Computed values

* Bi1 Pd1 Ti1 (No. 139): r2SCAN volume 20.2 Å³ per atom